Computed values

According to hybrid DFT (HSE06), Ca3In2Br8 (space group R-3m) has a theoretical bandgap energy of 4.29 eV.
According to DFT (r2SCAN), Bi4MgO9 (space group P2/c) has a theoretical bandgap energy of 1.59 eV.
At the DFT (r2SCAN) level, BaPt2In5 (space group Immm) shows a theoretical bandgap energy of 0.00 eV.
According to hybrid DFT (HSE06), Ba8Zn7Rh(CO3)8F16 (space group Pm) has a theoretical bandgap energy of 3.44 eV.
At the DFT (r2SCAN) level, AgGe63 (space group P-43m) shows a theoretical bandgap energy of 0.00 eV.
At the evGW0 level, orthorhombic strontium stannate (space group Pnma) shows a theoretical bandgap energy of 4.29 eV. Experimentally, it has a band gap of 4.27 eV (orthorhombic perovskite, indirect).
According to DFT (r2SCAN), Mn2FeAl3 (space group P4/mmm) has a theoretical bandgap energy of 0.00 eV.
At the hybrid DFT (HSE06) level, Bi14CrO24 (space group P1) shows a theoretical bandgap energy of 3.03 eV.